* TiOs2Pb (Fm-3m): rSCAN DOS within ~0.2 eV of E_F 0.261 states/eV per atom, mean carrier speed at the Fermi energy 1.623 10⁵ m/s
* InAlGe2 (P4/mmm), in the unit cell of InAlSn2: SCAN DOS within ~0.2 eV of E_F 0.451 states/eV per atom, mean carrier speed at the Fermi energy 9.059 10⁵ m/s
* LaAu4ZnIn (I-4m2): DFT (r2SCAN) DOS within ~0.2 eV of E_F 0.357 states/eV per atom
* IrGa2 (Fm-3m): AM05+SOC DOS within ~0.2 eV of E_F 0.421 states/eV per atom, mean carrier speed at the Fermi energy 8.400 10⁵ m/s
* SrAgBi (I41md), under 4 GPa pressure: DFT (r2SCAN) DOS within ~0.2 eV of E_F 0.240 states/eV per atom
* W2Si (P-3m1): BEEF-vdW DOS within ~0.2 eV of E_F 0.694 states/eV per atom, mean carrier speed at the Fermi energy 6.066 10⁵ m/s, direction-averaged Drude plasma frequency 7.305 eV, Drude plasma frequency for light polarized in the basal plane 6.899 eV, Drude plasma energy ħω_p along the c axis 8.056 eV, ρ × λ (directional average) 6.408 10⁻¹⁶ Ω m²
* Sc3PtRh2Ga3 (P-62m): v2-sregTM DOS within ~0.2 eV of E_F 0.680 states/eV per atom
* Sc2TiInO (P4/mmm): DFT (PBEsol) DOS within ~0.2 eV of E_F 0.772 states/eV per atom, near-E_F spin polarization -4.74 %, polycrystalline shear modulus in the Voigt-Reuss-Hill approximation 65.50 GPa, aggregate Young's modulus Y (VRH) 166.0 GPa, elastic modulus C11 198.3 GPa, elastic modulus C12 50.04 GPa
* Rh2CdHg3 (Cmmm), uniaxial strain ∥ [010]: +3%: HISS+SOC DOS within ~0.2 eV of E_F 0.242 states/eV per atom, elastic strain energy 5.124 meV per atom, uniaxial normal stress (compression negative) 2.972 GPa
* CuNiSn (P4/nmm): hybrid DFT (HSE06) DOS within ~0.2 eV of E_F 0.377 states/eV per atom
* Na2MnSnSTe3 (Cm): optB88-vdW DOS within ~0.2 eV of E_F 0.233 states/eV per atom, near-E_F spin polarization -6.12 %, maximum atom-resolved spin moment 3.812 μB
* Ca2Zn3 (P-3m1): vdW-DF-cx DOS within ~0.2 eV of E_F 0.577 states/eV per atom
* In2NAs (P-4m2), -0.8% biaxial strain in the (001) plane: DFT (LDA) DOS within ~0.2 eV of E_F 0.213 states/eV per atom, mean carrier speed at the Fermi energy 3.075 10⁵ m/s, elastic strain energy 0.930 meV per atom, mean in-plane stress σ_∥ (positive = tensile) -0.778 GPa
* BaIrNiCu (R3m), +1.6% isotropic strain within the (0001) plane: mBEEF DOS within ~0.2 eV of E_F 0.679 states/eV per atom, mean carrier speed at the Fermi energy 2.423 10⁵ m/s, elastic strain energy 9.386 meV per atom, mean in-plane stress σ_∥ (positive = tensile) 4.524 GPa
* BaZn3Si (R3m): DFT (LDA) DOS within ~0.2 eV of E_F 0.466 states/eV per atom
* LiO8 (P-1): rVV10 DOS within ~0.2 eV of E_F 0.327 states/eV per atom, polycrystalline shear modulus in the Voigt-Reuss-Hill approximation 12.13 GPa, aggregate Young's modulus Y (VRH) 32.78 GPa, Poisson's ratio ν_H in the Hill approximation 0.351
* TaMo5 (Cmmm): rMS-RPBEl DOS within ~0.2 eV of E_F 0.490 states/eV per atom
* Cd5Cu (P-3m1), in the unit cell of Ag5Cu: LDA (VWN) DOS within ~0.2 eV of E_F 0.264 states/eV per atom
* BaPdNiSi (R3m), on the lattice of BaPdNiGa: BEEF-vdW DOS within ~0.2 eV of E_F 0.711 states/eV per atom, mean carrier speed at the Fermi energy 4.442 10⁵ m/s
* Sb2Al3As5 (I-4m2), at 3 GPa: DFT (LDA) DOS within ~0.2 eV of E_F 0.161 states/eV per atom
* Y2CrN (R-3m), +3% (0001) biaxial strain, out-of-plane dimension fixed: DFT (LDA) DOS within ~0.2 eV of E_F 1.068 states/eV per atom, mean carrier speed at the Fermi energy 2.027 10⁵ m/s, near-E_F spin polarization -15.50 %, maximum atom-resolved spin moment 3.671 μB
* CaLa2Ru (P4/mmm): DFT (PBEsol) DOS within ~0.2 eV of E_F 1.147 states/eV per atom, polycrystalline shear modulus in the Voigt-Reuss-Hill approximation 6.58 GPa, aggregate Young's modulus Y (VRH) 18.57 GPa, elastic modulus C11 69.02 GPa, elastic modulus C12 21.04 GPa, elastic modulus C13 20.14 GPa
* Co8N (Fm-3m), in the unit cell of Mn8N: DFT (r2SCAN) DOS within ~0.2 eV of E_F 0.818 states/eV per atom, near-E_F spin polarization -70.25 %, maximum atom-resolved spin moment 2.107 μB
* HfTiNS (P63mc): r2SCAN+SOC DOS within ~0.2 eV of E_F 0.426 states/eV per atom